Calculated properties

Mg3Zn3SeO5 in R32, no. 155 by PBEsol (remark: doubtful: the cell and its end members may not have kept one structure) -> alloy formation enthalpy from the P-6m2 parent compounds MgZnO2 and MgZnSe2 153.9 meV per atom